DFT results

Calculations on Cr7Ga2Te16 (space group R-3m) with r²SCAN+rVV10 yield a largest site-resolved magnetic moment of 3.25 μB, a magnetisation μ_0M of 0.00 T, a magnitude of the spin polarization at the Fermi level of 0.00 % and an energy change from FM to the most stable non-FM ordering of -13.6 meV per magnetic atom.

Calculations on Nb16Co16GaGe15 (space group I-43m) with DFT-r2SCAN yield a formation energy of -0.49 eV/atom.

Calculations on AgHf3Te6 (space group P-31m) with r²SCAN+rVV10 yield a magnetic moment of 0.00 μB/atom.

Calculations on LuNb11O29 (space group P1) with DFT-HSE06 yield a magnetic moment of 0.00 μB/atom.

Calculations on Pd5CoTe4 (space group C2) with DFT-r2SCAN yield a density ρ of 8.70 g/cm^3, an E_coh per atom of 3.73 eV/atom and an electronic density of states at the Fermi level N(E_F) of 0.401 per eV per atom.

Calculations on Sn2Al2Ca2O9 (space group Pbcn) with the study of doping limits (r²SCAN, against HSE06's band edges) yield an E_CBM − E_pin for n-type doping of 0.14 eV and an E_pin(p-type) − E_VBM of 1.13 eV.

With r²SCAN+rVV10, we obtain for LiGdGe30Te24Se8 (space group Cm) a decomposition energy ΔE_d (compound minus competing phases) of 63 meV per atom.

With DFT-r2SCAN, we obtain for TaCaN2 (space group Fd-3m) a theoretical band gap of 0.00 eV.

Calculations on ZnN6 (space group C2) with DFT-HSE06 yield a theoretical minimum direct energy gap of 4.87 eV.

With HSEsol, we obtain for Ba24LiSb6I29 (space group Cm) a formation energy of -1.78 eV/atom.

Calculations on SnMgTlCsO4 (space group R3) with r²SCAN+U, scaled to measurement yield an E_em(Mn²⁺) from r²SCAN+U of 2.43 eV.

Calculations on the (210) surface of LuNi4As2 (space group P42/mnm) (no spin) with DFT-r2SCAN yield a surface energy σ of 1.59 J/m2.